DFT results

## SrAg4Zn in P-6m2, +1% biaxial strain in the (0001) plane
WC results
remark: doubtful
density of states within about 0.2 eV of the Fermi level: 0.447 states/eV per atom

## Ti6MoCo5 in Immm
GGA-PBEsol results
volume: 13.0 Å³/atom